Calculated properties

formula & symmetry & case & functional & remark & result \\
\hline
Ca2La2Ru & P4/mmm & neutral Ca vacancy (12-fold site), 30-atom cell & r2SCAN & - & mean radial shift ⟨Δr⟩ of the defect's first neighbours (negative if inward) -0.023 Å; max. displacement of host atoms 0.170 Å \\
trigonal Ba3Ru2NiO9 & P-3m1, no. 164 & neutral vacancy on the Ba sublattice (V_Ba) (site 2 of 2), 30-atom cell & r2SCAN & not the ground state & mean radial shift ⟨Δr⟩ of the defect's first neighbours (negative if inward) 0.018 Å; max. displacement of host atoms 0.089 Å \\
rhombohedral CoAg3Al3 & R3m, no. 160 & neutral vacancy on the Ag sublattice (V_Ag) (site 1 of 3), 28-atom cell & PBEsol & - & mean radial shift ⟨Δr⟩ of the defect's first neighbours (negative if inward) -0.005 Å \\
hexagonal LaHBr2 & P6_3/mmc, no. 194 & neutral vacancy on the H sublattice (V_H), 32-atom cell & r²SCAN+D3(BJ) & - & mean radial shift ⟨Δr⟩ of the defect's first neighbours (negative if inward) 0.027 Å; max. displacement of host atoms 0.033 Å \\